Computed values

Calculations on Fr2AgCuF6 (space group No. 139) with r2SCAN meta-GGA yield an electron effective mass of 1.70 electron masses.